compound & space group & functional & formation energy [eV per atom] \\
\hline
Ba4Sn2Bi5 & P2/m & r2SCAN+rVV10 & -0.82 \\